AlMgNaI6 [P-1, triclinic] by HSE06 hybrid DFT => theoretical lowest direct bandgap 3.87 eV
TiMg4SiO8 [P21/m, monoclinic] by r2SCANh => theoretical lowest direct bandgap 6.09 eV, D_calc 3.34 g/cm^3, E_compound − E_competing phases 50 meV per atom
CaHgO2 [R-3m] by r2SCAN meta-GGA => theoretical lowest direct bandgap 3.33 eV
Zr2Sc2O7 [Cm, monoclinic] by HSE06 hybrid DFT => theoretical lowest direct bandgap 5.49 eV